At the DFT (LDA) level, an ultrathin sheet of molybdenum(IV) telluride (MoTe2) (two layers, turned 180°, Te over Mo) shows an E_vac − E_VBM of 5.04 eV.